DFT results

Within Tersoff (force field), Ge4Si3 (#160) (-2.4% biaxial strain in the (0001) plane) is found to have an energy relative to the unstrained structure of 15.74 meV per atom and an avg. in-plane stress (+ = tension) of -5.072 GPa.

Hg3MgGe2Se8 (#5) (+0.8% biaxial strain in the (001) plane) was studied in PET-OMat-S (machine-learned potential), where its energy relative to the unstrained structure equals 0.715 meV per atom and its avg. in-plane stress (+ = tension) equals 0.482 GPa.

Within DFT-PBEsol, SrZrO3 (Pnma) (+1.5% biaxial strain in the (001) plane) is found to have an energy relative to the unstrained structure of 5.056 meV per atom and an avg. in-plane stress (+ = tension) of 3.977 GPa.

Within PET-MAD-S 1.6 (machine-learned potential), orthorhombic NbKO3 (+4.5% shear strain between [001] and [010]) is found to have an energy relative to the unstrained structure of 2.044 meV per atom and a shearing stress of 1.017 GPa.

GaMo4Se8 (#216) (+1.6% biaxial strain in the (001) plane) was studied in DFT-PBEsol, where its energy relative to the unstrained structure equals 3.897 meV per atom and its avg. in-plane stress (+ = tension) equals 2.053 GPa.

SnGeSi4 (#8) (+0.8% uniaxial strain along [100]) was studied in DFT (r2SCAN), where its energy relative to the unstrained structure equals 0.760 meV per atom and its uniaxial stress (+ tensile, − compressive) equals 1.288 GPa.

zinc-blende CdTe (-2.4% uniaxial strain along [111]) was studied in PET-OMAD-S (machine-learned potential), where its energy relative to the unstrained structure equals 3.111 meV per atom and its uniaxial stress (+ tensile, − compressive) equals -1.195 GPa.

TiZrO4 (#65) (+1.5% uniaxial strain along [001]) was studied in DFT (LDA), where its energy relative to the unstrained structure equals 2.812 meV per atom and its uniaxial stress (+ tensile, − compressive) equals 5.308 GPa.

NaVS2 (C2/m) (+3% biaxial strain in the (001) plane) was studied in MACE-MPA-0 (machine-learned potential), where its energy relative to the unstrained structure equals 6.323 meV per atom and its avg. in-plane stress (+ = tension) equals 1.827 GPa.

Within DFT-PBEsol, Ba2TiSnO6 (P4/mmm) (+1% biaxial strain in the (100) plane) is found to have an energy relative to the unstrained structure of 2.765 meV per atom and an avg. in-plane stress (+ = tension) of 3.271 GPa.

Within LAK, Sn4Pb2Se3Te3 (#10) (-2.4% biaxial strain in the (001) plane) is found to have an energy relative to the unstrained structure of 8.040 meV per atom and an avg. in-plane stress (+ = tension) of -1.677 GPa.

SnGeSi8 (R3m) (+0.75% biaxial strain in the (0001) plane) was studied in GFN1-xTB (tight binding), where its energy relative to the unstrained structure equals 1.238 meV per atom and its avg. in-plane stress (+ = tension) equals 1.147 GPa.